First-principles data

The (In$_{Ga}$ + Zn$_{Ga}$) complex in α-gallium(III) nitride (charge 0, spin 1/2, about Cs symmetry, nucleus: In with 4 N at 2.10 to 2.12 Å, part of the defect, 5.0 Å from the atom with the most spin) was studied in HSE06 (remark: the isotropic part lacks core polarization), where its isotropic ¹¹⁵In hyperfine coupling a equals -100 MHz and its axial ¹¹⁵In hyperfine coupling b (A∥ = a + 2b) equals 9.04 MHz.

Within r²SCAN, cubic rocksalt (B1) ZnO doped with yttrium on 12.5% of the cation sites, charge-balanced by vacancies on 6.25% of the cation sites (stress-free, one quasi-random Zn39Y6O48 cell) (remark: not checked against measurements) is found to have a lattice constant a of 4.355 Å.

Within ωB97X-D3(BJ), the reactant complex of the gas-phase ligand exchange WH2(O)Cl2 + BH3 → WH3(O)Cl + BH2Cl (singlet) is found to have a B-Cl distance (bond that the reaction forms) of 3.38 Å and a B-Cl Mayer bond order (bond that the reaction forms) of 0.00.

Within r²SCAN-D4//ωB97X-D3(BJ), the gas-phase reaction Pt(CH$_{3}$)$_{2}$(cod) + SiH$_{2}$I$_{2}$ → Pt(CH$_{3}$)I(cod) + SiH$_{2}$ICH$_{3}$ (cod: 1,5-cyclooctadiene) (remark: not checked against measurements) is found to have a reaction enthalpy at 298 K of -79.6 kJ/mol.

the decomposition of surface-bound HCOOH to surface-bound COOH and H on Ru(0001) with 2.9 coadsorbed PF$_{3}$ per nm² (1.02 nm² cell) was studied in RPBE//rev-vdW-DF2 (remark: not checked against measurements), where its reaction energy (each species adsorbed separately) equals -0.40 eV.

Within r²SCAN+rVV10, the band of the symmetric Mo-Cl stretch of Cl bonded to Mo (one mode per cell) at the reacting site before the step O-MoCl4* + N2H4 → O-MoCl3(NHNH2)* + HCl (earlier: MoCl5 binds at O-H and loses Cl as HCl) on (101)-oriented alpha-cristobalite SiO$_{2}$ with 4.9 Q3 Si-OH surface sites per nm² (1.6 nm² cell) is found to have a mean length of the stretching bonds of 2.255 Å and a Cartesian force constant between the bond's two atoms (along the bond) of 13.9 eV/Å².

The (Mg$_{In}$ + V$_{In}$) complex in bixbyite indium sesquioxide (space group Ia$\bar{3}$, #206) (on the In site with 6 O neighbours at a mean 2.18 Å and the In site with 6 O neighbours at a mean 2.19 Å, net spin 2 μB at charge 0 and 1 μB at charge -1) was studied in HSE06 (remark: one vibration describes it poorly; from an extrapolated curve; such values missed their lab check), where its Huang Rhys factor (charge -1, from the geometry of charge 0) equals 60.

Within DD-r²SCAN, the (Nb$_{Hf}$ + Sc$_{Hf}$) complex in monoclinic hafnium dioxide (space group P2$_{1}$/c, #14) (in its lowest form at each charge) (remark: not checked against measurements) is found to have a transition level above valence band (+1/0) of 0.86 eV, a pressure coefficient of the transition level's height above the valence band (+1/0) of -3 meV/GPa and a pressure coefficient of the transition level's depth below the conduction band (+1/0) of 11 meV/GPa.

A Zn atom (bonded to 4 O; 3.28 Å from the defect) at interstitial H (charge -1; as H on metal; nearest metals In at 1.8 Å, Ga at 1.9 Å, Ga at 2.7 Å, Ga at 3.2 Å and In at 3.2 Å) in a-In–Ga–Zn–O with cation ratio In:Ga:Zn = 2:1:1 was studied in r²SCAN (remark: not checked against measurements; a learned potential made the glass; the structure isn't a minimum in HSE06; usually not the lowest form at this charge; includes a lasting rearrangement of the glass; without the cell's charged background, about 0.2 eV higher per unit of positive charge; with the core hole its sign may differ), where its initial-state Zn 1s binding-energy shift (relative to its element's mean in the defect-free film) equals 0.26 eV and its initial-state Zn 1s binding-energy shift (relative to the same atom without the defect) equals -0.30 eV.

H interstitial in 3:1:2 (In:Si:Zn) amorphous In-Si-Zn oxide (charge -1, with H bonded to In at 1.83 Å, Zn at 1.85 Å, and 2.48 Å from the nearest O) was studied in r²SCAN (remark: a learned potential made the glass; this method's wavenumbers just missed their lab check), where its highest harmonic wavenumber of H equals 1459 cm-1 and its Bader charge of H equals -0.45 e.

A Zn atom (bonded to 4 O; 3.36 Å from the defect) at an O vacancy (charge 0; the missing O was bonded to 2 Ga and 1 Zn; nearest metals Zn at 1.5 Å, Ga at 1.9 Å, Ga at 2.4 Å, Zn at 3.2 Å and Zn at 3.4 Å) in amorphous Ga-Zn oxide (Ga:Zn = 1:2) was studied in r²SCAN (remark: such values missed their lab check; a learned potential made the glass), where its quadrupole coupling C_Q of ⁶⁷Zn equals 19.5 MHz and its field-gradient asymmetry η equals 0.42.

Interstitial He diffusion in purple gold (space group Fm$\bar{3}$m, #225) (on the way He takes a site of Al and pushes that atom out, at the highest saddle for diffusion in three dimensions, He next to 1 Al and 1 Au, host Al displaced off the lattice sites) was studied in r²SCAN (remark: rough, from a coarse k-mesh), where its relaxation volume equals 11.4 Å³.